Simulation summary

RuH₂(PF₃)₄/RuAl(110) with mixed Al/Ru termination by detailed balance with unit sticking on r2SCAN+rVV10//rev-vdW-DF2 (remark: the same calculation in rev-vdW-DF2 missed its lab check on binding energies; a pose with a barely broken bond is lower; some starts fell apart, so it may be short-lived; the slab's lower magnetic state isn't used) → log10(kd/s⁻¹) for desorption at 200 °C 2.7, log10(kd/s⁻¹) for desorption at 300 °C 5.4, log10(kd/s⁻¹) for desorption at 400 °C 7.2
adsorbed CH₄ on the Al/Cu-terminated (001) facet of the η2 phase of CuAl (lattice parameters a > c > b) by detailed balance with unit sticking on optB88-vdW//rev-vdW-DF2 (remark: the same calculation in rev-vdW-DF2 missed its lab check on binding energies) → log10(kd/s⁻¹) for desorption at 200 °C 10.8, log10(kd/s⁻¹) for desorption at 300 °C 10.9, log10(kd/s⁻¹) for desorption at 400 °C 10.9
AlH(N(CH3)2)2 adsorbed on Al-terminated D023-ZrAl3(110) by detailed balance with unit sticking on RPBE//rev-vdW-DF2 (remark: the same calculation in rev-vdW-DF2 missed its lab check on binding energies) → log10(kd/s⁻¹) for desorption at 200 °C 1.8, log10(kd/s⁻¹) for desorption at 300 °C 4.9, log10(kd/s⁻¹) for desorption at 400 °C 7.0
NHNH adsorbed on Rh(100) by detailed balance with unit sticking on r2SCAN+rVV10//rev-vdW-DF2 (remark: the same calculation in rev-vdW-DF2 missed its lab check on binding energies) → log10(kd/s⁻¹) for desorption at 200 °C -18.3, log10(kd/s⁻¹) for desorption at 300 °C -12.0, log10(kd/s⁻¹) for desorption at 400 °C -7.7
cyclo[C(CHCH₃)CHCHCHCH] ring on Ni/Si-terminated NiSi(010) with lattice constants b < a < c by detailed balance with unit sticking on r2SCAN+rVV10//rev-vdW-DF2 (remark: the same calculation in rev-vdW-DF2 missed its lab check on binding energies) → log10(kd/s⁻¹) for desorption at 200 °C -18.8, log10(kd/s⁻¹) for desorption at 300 °C -12.1, log10(kd/s⁻¹) for desorption at 400 °C -7.4
Al(C₂H₅)Cl₂(ads) on NiAl(100) with Al termination by detailed balance with unit sticking on r2SCAN+rVV10//rev-vdW-DF2 (remark: the same calculation in rev-vdW-DF2 missed its lab check on binding energies) → log10(kd/s⁻¹) for desorption at 200 °C -11.4, log10(kd/s⁻¹) for desorption at 300 °C -6.4, log10(kd/s⁻¹) for desorption at 400 °C -2.9
Al(N(CH₃)₂)2F adsorbed on the Al-terminated Ni₂Al₃(101̄1) surface by detailed balance with unit sticking on RPBE//rev-vdW-DF2 (remark: the same calculation in rev-vdW-DF2 missed its lab check on binding energies) → log10(kd/s⁻¹) for desorption at 200 °C 0.3, log10(kd/s⁻¹) for desorption at 300 °C 3.7, log10(kd/s⁻¹) for desorption at 400 °C 6.0
SiBr₃N(CH₃)₂ adsorbed on the Si-terminated HfSi(210) surface (b < c < a) by detailed balance with unit sticking on rev-vdW-DF2 (remark: this method missed its lab check on binding energies) → log10(kd/s⁻¹) for desorption at 200 °C 6.6, log10(kd/s⁻¹) for desorption at 300 °C 8.5, log10(kd/s⁻¹) for desorption at 400 °C 9.8
Co(iPr-dad)2 adsorbed on Co/Si-terminated CoSi2(110), iPr-dad: 1,4-diisopropyl-1,4-diazabutadiene by detailed balance with unit sticking on optB88-vdW//rev-vdW-DF2 (remark: the same calculation in rev-vdW-DF2 missed its lab check on binding energies) → log10(kd/s⁻¹) for desorption at 200 °C 1.6, log10(kd/s⁻¹) for desorption at 300 °C 4.9, log10(kd/s⁻¹) for desorption at 400 °C 7.1
CH₃ on Ir(100) by detailed balance with unit sticking on rev-vdW-DF2 (remark: this method missed its lab check on binding energies) → log10(kd/s⁻¹) for desorption at 200 °C -7.7, log10(kd/s⁻¹) for desorption at 300 °C -3.5, log10(kd/s⁻¹) for desorption at 400 °C -0.5
NO adsorbed on Si/Ti-terminated Ti5Si3(0001) by detailed balance with unit sticking on optB88-vdW//rev-vdW-DF2 (remark: the same calculation in rev-vdW-DF2 missed its lab check on binding energies; the program warned about an electronic state) → log10(kd/s⁻¹) for desorption at 200 °C -32.4, log10(kd/s⁻¹) for desorption at 300 °C -23.8, log10(kd/s⁻¹) for desorption at 400 °C -17.8